Simulation summary

With DFT (r2SCAN), we obtain for CoFeGa2Ir2Ti2 in No. 115 a magnetic moment of 0.0 μB per atom.